First-principles data

vdW-DF2 gives La₂Sc₂InN₅ (No. 160) a formation energy of -1.18 eV/atom.